Computed values

With rev-vdW-DF2, we obtain for atomic N adsorbed on Ir(111) precovered with 2.9 PF3 per nm² (1.03 nm² cell) a shortest N–Ir bond length between adsorbate and surface of 1.94 Å.